Calculated properties

The reaction O-H* + HfCl4 → O-HfCl3* + HCl at a full inhibitor layer of butylphosphonic acid (bound by BuPO3H2 + OH* → PC4H10O3* + H2O; 0.7 per nm²) on methylated amorphous SiO2 (a model of SiOCH), with 2.8 Si-CH3 and 1.4 OH per nm² (1.45 nm² cell, gas at 10 Pa) was studied in transition-state theory on r2SCAN+rVV10 (remark: not checked against measurements; one patch of a glass that a learned potential made; the slab may have a lower form; with estimated vibrations), where its log10 of the net turnover frequency in s⁻¹ at 150 °C, neglecting competing reactions equals -9.1, its log10 of the net turnover frequency in s⁻¹ at 250 °C, neglecting competing reactions equals -4.9 and its log10 of the net turnover frequency in s⁻¹ at 350 °C, neglecting competing reactions equals -2.2.